DFT results

Compound & Space group & System & Theory & DOS near E$_{F}$ (about ±0.4 eV) [states/eV per atom] \\
\hline
Rh5PdSe8 & F222 & S substituting for Se (next to 1 Pd and 3 Rh), 1 in 16 & rev-vdW-DF2 & 0.536 \\
Cd$_{4}$SeSnTe$_{4}$ & Fmmm, orthorhombic & - & BLYP & 0.297 \\
C40 NbSi$_{2}$ & P6$_{2}$22, hexagonal & Sc$_\text{Nb}$ defect, 16.7% Sc-doped & r2SCAN & 0.253 \\
AuCuInSn3 & P3m1 & neutral Cu vacancy (next to 2 In and 6 Sn), 36-atom cell & BEEF-vdW & 0.422 \\
Ta2GaC MAX phase & P63/mmc & Ge substituting for C, 1 in 8 & mBEEF & 0.396 \\
platinum nickel silicide (PtNi$_{3}$Si$_{4}$) & P2$_{1}$/m, monoclinic & Zn$_\text{Si}$ defect (next to 6 Ni and 2 Si), site fraction 1/16 & HSE06 & 0.192 \\
Pt$_{4}$S$_{6}$SeTe & P3m1, trigonal & - & r2SCAN+D3(BJ) & 0.177 \\
Zr2Co & I4/mcm & - & r2SCAN+rVV10 & 1.021 \\
hafnium zirconium phosphide (HfZr$_{3}$P$_{4}$) & P3m1, trigonal & - & r2SCAN+D3(BJ) & 0.284 \\
CN$_{2}$Ta$_{3}$ & P-6m2, hexagonal & Si$_\text{C}$ defect, 25% Si-doped & vdW-DF3-opt2 & 0.330 \\
hafnium tantalum niobium nitride (HfTa$_{2}$Nb$_{5}$N$_{8}$) & P1, triclinic & neutral Nb$_\text{Ta}$ defect (site 1 of 2), 32-atom supercell & WC & 0.261 \\
Pt4Pd5In4 & P-1 & Pb substituting for In (site 2 of 2), 1 in 8 & r2SCAN+rVV10 & 0.419 \\